First-principles data

Within HSE12s, a (10-10) film of CoAuSn4 (about 8 Å thick ({211} on the underlying cubic axes), with In for the outermost Sn) (remark: doubtful: a label or description may not fit the structure that was computed) is found to have a work function of 4.27 eV.
A gallium atom occupying a cadmium lattice site (GaCd) in tetragonal SnCdSe2 (space group P4/mmm, No. 123) (substituted fraction x = 1/8) was studied in DFT-PBEsol, where its substitution energy equals 0.07 eV.
Within DFT (LDA), the (010) surface of MnIr5 (space group Cmmm) (22.7 Å film) is found to have a density of states N(E) averaged over approximately EF ± 0.2 eV of 0.967 states/eV per atom, an electron spin polarization in an energy window around EF of 18.56 % and a maximum site-projected spin moment of 1.984 μB.
Within DFT-HSE06, the (11-20) surface of CoCuSn4 (space group R-3m) (4.4 Å film) is found to have a density of states N(E) averaged over approximately EF ± 0.2 eV of 0.432 states/eV per atom.
A (11-20) slab of rhombohedral ZnGaAsS (space group R3m, No. 160) (5.9 Å thick) was studied in DFT-PBEsol, where its valence band maximum below the vacuum level equals 5.47 eV.
Within sX-LDA, Se substituting for O in Na3POS3 (space group Cmc21) (1 in 4) is found to have a calculated maximum bandgap in the neighbourhood of the Fermi energy of 2.705 eV and a calculated E_gap (HOMO-LUMO) of 2.705 eV.
Within DFT-PBEsol, tetragonal LiAgAlGaS4 (space group I-4, No. 82) is found to have a mean electronic dielectric constant ε∞ of 5.629, a polarization-averaged long-wavelength refractive index of 2.373 and a double refraction (ne − no) of 0.003.
Within PET-OMat-S (machine-learned potential), tetragonal Zr3Fe2Cu (space group P4/mmm, No. 123) is found to have a bulk modulus K of 129 GPa.
A (100) slab of orthorhombic ScAlTa2O8 (space group Cmmm, No. 65) (9.7 Å thick) was studied in DFT-PBEsol, where its valence band maximum below the vacuum level equals 6.15 eV.
An isolated sheet of orthorhombic diphosphorus trisulfide (P2S3) (space group Pmn2_1, No. 31) (number of layers: 2) was studied in HSE12s, where its calculated min. direct gap equals 3.547 eV.
Within vdW-DF3-opt1, a (100) slab of monoclinic Zr2CoNi (space group P2_1/m, No. 11) (9.8 Å thick) (remark: doubtful: it includes the strain energy of another functional's geometry) is found to have an E_surf of 1.79 J/m2.
monoclinic CoTiRhSe4 (space group Cm, No. 8) was studied in MACE-MPA-0 (machine-learned potential), where its lowest optical phonon frequency at Γ (imaginary shown as negative) equals 64.75 cm^-1.
A neutral Fe vacancy in Ba2FeNbO6 (space group Fm-3m) (40-atom cell) was studied in DFT-HSE06 (remark: not the ground state; doubtful: the moment doesn't fit the electron count, so bands are partly filled on this k-mesh), where its calculated maximum bandgap in the neighbourhood of the Fermi energy equals 1.595 eV, its calculated E_gap (HOMO-LUMO) equals 0.000 eV, its net μ_spin per cell equals 14.25 μB and its maximum site-projected spin moment equals 4.024 μB.
orthorhombic Ba4SeTe3 (space group Cmmm, No. 65) was studied in PBEsol+D3(BJ), where its average volume per atom equals 38.7 Å3/atom.
Within DFT-PBEsol, a cobalt atom occupying a nickel lattice site (CoNi) (site 2 of 3) in monoclinic MgHf2Ni9 (space group C2/m, No. 12) (substituted fraction x = 1/27) is found to have a length of lattice vector a of 8.247 Å, a b lattice parameter of 4.761 Å, a lattice constant c of 8.238 Å, a ⟨dNN⟩ (dopant site, 6-fold coordination) of 2.402 Å and a change in average atomic volume of 0.058 %.
Within M05, a neutral Te vacancy (site 4 of 7) in Cd8SeTe7 (space group R3m) (48-atom cell) is found to have a calculated maximum bandgap in the neighbourhood of the Fermi energy of 2.212 eV and a calculated E_gap (HOMO-LUMO) of 2.212 eV.
A (110) slab of tetragonal Ti3CuZn2 (space group P4/mmm, No. 123) (3.9 Å thick) was studied in HSE03, where its work function equals 3.76 eV.
Within DFT-r2SCAN, a (001) slab of orthorhombic Au8In2Ge (space group Immm, No. 71) (11.8 Å thick) is found to have a mean nearest-neighbour distance of 2.701 Å, a z_max − z_min of the slab's atomic positions of 10.51 Å and a shortest interatomic contact of 2.594 Å.
Within DFT-HSE06, a neutral vacant platinum site (VPt) (site 2 of 4) in tetragonal Hf2Pt9Bi (space group P4/mmm, No. 123) (24-atom host supercell) is found to have a density of states N(E) averaged over approximately EF ± 0.4 eV of 0.299 states/eV per atom.
Within DFT-PBEsol, the (110) surface of Mg2Zr2Ti (space group I4/mmm) (6.4 Å film) is found to have a density of states N(E) averaged over approximately EF ± 0.2 eV of 1.405 states/eV per atom.
Within DFT-HSE06, a neutral arsenic-on-palladium antisite (AsPd) (12-fold site) in tetragonal MgPd7As2Te2 (space group I4/mmm, No. 139) (24-atom supercell, referenced to the pure elements) (remark: doubtful: it includes the strain energy of another functional's geometry) is found to have a formation energy E_f of 0.54 eV.
A (100) slab of monoclinic calcium fluorotitanate (CaTiF6) (space group C2/m, No. 12) (4.1 Å thick) was studied in r²SCAN+rVV10, where its CBM depth below vacuum equals 4.32 eV.
Within DFT-r2SCAN, Sn substituting for Mg in Mg2LaPt2 (space group P2/m) (1 in 12) is found to have a density of states N(E) averaged over approximately EF ± 0.4 eV of 0.508 states/eV per atom.
A neutral Li interstitial in Sc2IrInO8 (space group Cmmm) (24-atom cell, from the pure elements) was studied in DFT-r2SCAN, where its formation energy E_f equals -3.32 eV.